Calculated properties

- ZnTe with 3% MgTe, doped with 10^18.3 cm⁻³ Li, grown at 800 °C with anion share 0.55 and 10^0 bar of hydrogen, annealed at 450 °C: our DFT code (r²SCAN) log10 of the holes per cm³ 18.24, supersaturation -0.614 eV
- LaYNi<sub>3</sub> (Cmc2<sub>1</sub>), H<sub>i</sub>: r²SCAN binding energy of one added H atom 0.47 eV, volume that one added H atom takes up 1.8 Å³, change of the cell's net moment with one H atom added 0.00 μB
- hexagonal praseodymium rhodium germanide (PrRh6Ge4) (P-6m2, hexagonal): r²SCAN formation energy -0.77 eV/atom
- Ni<sub>11</sub>Bi<sub>3</sub>As<sub>10</sub> (R-3m): r²SCAN volume 16.2 Å³/atom
- La<sub>3</sub>CO<sub>2</sub> (P-3m1): r²SCAN+rVV10 surface energy of the lowest termination of the easiest face 0.49 J/m², work function of the lowest termination of the easiest face 3.46 eV
- TiN: the TiN(001) surface with 1 Cl, 1 O and 1 Ti added, structure 0dcef9: our DFT code (PBEsol) energy from the start 0.05 eV
- ThZnAsN (R-3m): HSE06+D3 calculated least direct gap 1.04 eV, density 8.59 g/cm³
- LuRhBi (110) surface (F-43m): r²SCAN+rVV10 work function 4.00 eV
- LaHCl (R-3m): vdW-DF-cx magnetic moment 0.00 μB/atom
- Zr<sub>2</sub>Bi (I4/mmm): PBEsol volume 23.1 Å³/atom
- germanium–silicon with 10% silicon content, grown at 900 °C and doped with gallium to 10^18.7 atoms/cm³: VASP (PBEsol) (remark: an upper limit) log10 of the compensating charge per cm³ 12
- BaRuP (P4/mmm), no spin: r²SCAN+rVV10 formation energy -0.92 eV/atom